We ran r2SCAN meta-GGA on the Si_C defect in TaC (Fm-3m) (remark: not checked against measurements) and found that its E_sol(Si), μ_Si = E_bulk(Si), μC = E(diamond) is 4.14 eV.
We ran RPBE on rescaled r2SCAN geometries on the P–vacancy complex in Mo (Im-3m) (P neighboring 14 Mo, incl. vacancy formation, μ_P from P2(g)) (remark: not checked against measurements) and found that its solution energy E_sol excluding zero-point energy is -0.60 eV and its ZPE-corrected solution energy (ZPE from r2SCAN) is -0.59 eV.
When one Ar atom in densified amorphous SiO2 (at one cell's lowest site, centred 2.98 Å from the nearest atom of the undisturbed glass, closest contact Ar to O 3.06 Å) is calculated with PBE0-D3(BJ) on r2SCAN+rVV10 geometries (remark: not checked against measurements; the glass is a bond-switching model), the dissolution energy (referenced to the free gas, negative if favorable) is -0.18 eV.
We ran r2SCAN+rVV10 on one H2 molecule in non-crystalline SiOₓ of composition x = 1.5 (Si44O66 cell) (lowest-energy interstitial site of one cell, centre 2.94 Å from the nearest pristine host atom, shortest contact with the host H···O 2.70 Å) (remark: not checked against measurements; the glass is a bond-switching model) and found that its dissolution energy (referenced to the free gas, negative if favorable) is -0.15 eV and its zero-point energy (ZPE) contribution to the energy of solution is 0.06 eV.
When the Ag_Nb defect in Nb2N (P-31m) is calculated with PBEsol on r2SCAN geometries (remark: not checked against measurements), the E_sol(Ag), μ_Ag = E_bulk(Ag), μ_Nb = E_bulk(Nb) is 3.32 eV.
When the Al_N defect in V2N (P-31m) (lowest-energy inequivalent site, rich limits bounded by the elemental phases or spontaneous vacancy formation, competing compounds not considered) is calculated with PBEsol on r2SCAN geometries (remark: not checked against measurements), the solution energy of Al under V-rich conditions, relative to bulk Al is 4.14 eV and the solution energy of Al under N-rich conditions, relative to bulk Al is 7.51 eV.
When one triplet O2 molecule in non-crystalline SiBCN with 8 atom % H (represented by Si28B24N54C8H10) (lowest-energy interstitial site of one cell, centre 3 Å from the nearest pristine host atom, shortest contact with the host O···H 2.60 Å) is calculated with rev-vdW-DF2 on r2SCAN+rVV10 geometries (remark: not checked against measurements; the glass is a bond-switching model; the search can miss sites where the gas takes an electron or reacts), the dissolution energy (referenced to the free gas, negative if favorable) is -0.34 eV.
When one Kr atom in amorphous silicon oxyfluoride (SiOF) whose F atomic fraction is 7% (represented by Si36F8O68) (lowest-energy interstitial site of one cell, centre 3.3 Å from the nearest pristine host atom, shortest contact with the host Kr···F 3.32 Å) is calculated with r2SCAN on r2SCAN+rVV10 geometries (remark: not checked against measurements; the glass is a bond-switching model), the dissolution energy (referenced to the free gas, negative if favorable) is -0.08 eV.
We ran r2SCAN meta-GGA on the Ag_Ti defect in TiC (Fm-3m) (remark: not checked against measurements) and found that its E_sol(Ag), μ_Ag = E_bulk(Ag), μ_Ti = E_bulk(Ti) is 7.75 eV.
We ran r2SCAN meta-GGA on the bound Cl–vacancy pair, with the vacancy on the Al site, in IrAl (Pm-3m) (Cl coordinated by 8 Ir and 6 Al, vacancy formation energy included, Cl referenced to Cl2 gas and removed Al to elemental Al) (remark: not checked against measurements; the real crystal is probably full of vacancies, unlike this ideal one) and found that its solution energy E_sol excluding zero-point energy is 5.93 eV and its ZPE-corrected solution energy is 5.95 eV.
When the bound H–vacancy pair, with the vacancy on the Al site, in CuAl2 (I4/mcm) (hydrogen uptake from gaseous H2 at a site bordered by 2 Al, counting the cost of creating the vacancy by moving one Al to its elemental phase) is calculated with PBEsol on rescaled r2SCAN geometries (remark: not checked against measurements), the solution energy E_sol excluding zero-point energy is 1.61 eV and the ZPE-corrected solution energy (ZPE from r2SCAN) is 1.67 eV.
We ran r2SCAN on r2SCAN+rVV10 geometries on one HF molecule in a-SiCN:H with 21 at.% H (modeled as Si46N32C26H28) (lowest-energy interstitial site of one cell, centre 2.26 Å from the nearest pristine host atom, shortest contact with the host H···N 1.64 Å) (remark: not checked against measurements; the glass is a bond-switching model; for the intact gas, which may also react with the glass) and found that its dissolution energy (referenced to the free gas, negative if favorable) is -0.55 eV.
We ran PBE0-D3(BJ) on r2SCAN+rVV10 geometries on one HF molecule in amorphous Si4O5N2 (at one cell's lowest site, centred 2.47 Å from the nearest atom of the undisturbed glass, closest contact H to O 1.61 Å) (remark: not checked against measurements; a learned potential made the glass; for the intact gas, which may also react with the glass) and found that its dissolution energy (referenced to the free gas, negative if favorable) is -0.42 eV.
We ran PBE0-D3(BJ) on r2SCAN+rVV10 geometries on one CO2 molecule in a-SiN:H ([H] = 20 at.%, cell composition Si44N62H26) (lowest-energy interstitial site of one cell, centre 1.85 Å from the nearest pristine host atom, shortest contact with the host O···H 2.11 Å) (remark: not checked against measurements; the glass is a bond-switching model; for the intact gas, which may also react with the glass) and found that its dissolution energy (referenced to the free gas, negative if favorable) is 0.31 eV.
We ran r2SCAN meta-GGA on the Ru_N defect in TiN (Fm-3m) (element-rich limits at μi = μi(pure element) or where a vacancy formation energy reaches zero, other compounds neglected) (remark: not checked against measurements) and found that its solution energy of Ru under Ti-rich conditions, relative to bulk Ru is 5.32 eV and its solution energy of Ru under N-rich conditions, relative to bulk Ru is 7.54 eV.
We ran DD-PBE0 on r2SCAN geometries on Ga interstitial in hydrogenated amorphous silicon nitride (a-SiN:H, 20 at.% H) (q = +3 e, Fermi level in mid-gap, arithmetic mean over the global-minimum sites of the cells) (remark: not checked against measurements; the glass is a bond-switching model; the glass settled further in some cells; the guest binds to a flaw of the glass in some cells) and found that its solution energy relative to a free Ga atom is 1.60 eV.
We ran RPBE on r2SCAN geometries on the Li_W defect in WN (Pm-3m) (element-rich limits at μi = μi(pure element) or where a vacancy formation energy reaches zero, other compounds neglected) (remark: not checked against measurements) and found that its solution energy of Li under W-rich conditions, relative to bulk Li is 1.39 eV and its solution energy of Li under N-rich conditions, relative to bulk Li is 0.91 eV.
We ran rev-vdW-DF2 on r2SCAN+rVV10 geometries on one HCl molecule in organosilicate glass (SiCOH) with one methyl group to three Si (modelled as Si30C10O55H30) (at one cell's lowest site, centred 2.93 Å from the nearest atom of the undisturbed glass, closest contact H to O 1.93 Å) (remark: not checked against measurements; the glass is a bond-switching model) and found that its dissolution energy (referenced to the free gas, negative if favorable) is -0.44 eV.
We ran HSE06 on r2SCAN geometries on one additional Ru atom in an sp²-bonded amorphous BN network (q = -1 e, Fermi level in mid-gap, arithmetic mean over the global-minimum sites of the cells) (remark: not checked against measurements; the glass is a bond-switching model; the glass settled further in some cells) and found that its solution energy relative to a free Ru atom is -2.71 eV.
We ran r2SCAN meta-GGA on Sc interstitial in a-SiO2 (q = 0, average of the lowest-energy sites of the cells) (remark: not checked against measurements; a learned potential made the glass) and found that its formation energy in the Sc-rich limit (bulk Sc reference) is 0.44 eV and its solution energy relative to a free Sc atom is -3.57 eV.
We ran RPBE on r2SCAN geometries on the Au_Si defect in WSi2 (I4/mmm) (remark: not checked against measurements; may not be converged with the cell's size) and found that its E_sol(Au), μ_Au = E_bulk(Au), μ_Si = E_bulk(Si) is 2.40 eV.
We ran r2SCAN+rVV10 on one Ar atom in organosilicate glass (SiCOH) with two methyl groups to three Si (modelled as Si27C18O45H54) (at one cell's lowest site, centred 2.81 Å from the nearest atom of the undisturbed glass, closest contact Ar to H 2.90 Å) (remark: not checked against measurements; the glass is a bond-switching model) and found that its dissolution energy (referenced to the free gas, negative if favorable) is -0.22 eV and its zero-point energy (ZPE) contribution to the energy of solution is 0.01 eV.
When the Ge_Ti defect in Ti2N (P4_2/mnm) is calculated with RPBE on r2SCAN geometries (remark: not checked against measurements), the E_sol(Ge), μ_Ge = E_bulk(Ge), μ_Ti = E_bulk(Ti) is 3.45 eV.
We ran r2SCAN on r2SCAN+rVV10 geometries on one He atom in glassy Al2SiO5 (lowest-energy interstitial site of one cell, centre 2.55 Å from the nearest pristine host atom, shortest contact with the host He···O 2.58 Å) (remark: not checked against measurements; a learned potential made the glass) and found that its dissolution energy (referenced to the free gas, negative if favorable) is 0.11 eV.